DFT results

When a Li self-interstitial in lithium tantalum oxide Li7TaO6 (space group R3, #146) is calculated with HSE (remark: further charges may be stable), the (0/+) donor level above the valence band is 5.39 eV and the (0/+) donor level below the conduction band is 0.71 eV.